{"formula": "chalcopyrite ZnSiP2", "sg": "I-42d, tetragonal", "case": "biaxially strained by -1.6% in the (110) plane", "xc": "revPBE0", "calculated band gap [eV]": 2.52, "measured": "unstrained ZnSiP2 (chalcopyrite, I-42d): band gap 2.07 eV (298 K, pseudodirect, possibly indirect)"}
{"formula": "InAlTe3", "sg": "R3m, rhombohedral", "xc": "HSE06+D3", "remark": "doubtful: two programs disagree under rev-vdW-DF2", "calculated band gap [eV]": 1.42}
{"formula": "Al5Cu3NiRh", "sg": "P4mm, tetragonal", "case": "biaxially strained by -2% in the (100) plane", "xc": "HSE06 hybrid DFT", "calculated band gap [eV]": 0.00}
{"formula": "Rh2FeGe", "sg": "I4/mmm, tetragonal", "case": "magnetic ordering: UUD", "xc": "PBEsol+SOC", "calculated band gap [eV]": 0.00}
{"formula": "VNaCs2I6", "sg": "P-3m1, trigonal", "xc": "MS0", "calculated band gap [eV]": 0.00}
{"formula": "D022-type AlNi3", "xc": "HISS", "remark": "doubtful: it relaxed to a cell whose proportions differ from the given one's by over 8%", "calculated band gap [eV]": 0.00, "measured": "AlNi3 (phase not stated): band gap 0 eV (metallic, no gap)"}
{"formula": "Cu3Au-type Ir3Zr", "xc": "HSE06 hybrid DFT", "calculated band gap [eV]": 0.00}
{"formula": "IrCo6Ni5", "sg": "Cmmm", "case": "+4.5% uniaxial strain along [001], other dimensions held", "xc": "HISS", "calculated band gap [eV]": 0.00}